DFT results

r2SCAN+rVV10 predicts that Na3PuTi2Te6 (space group C2/m, No. 12) has a volume of 29 A^3/atom.

r2SCAN+rVV10 gives C14H8N6Ni2 (space group C2/c, No. 15) a volume of 10 A^3/atom.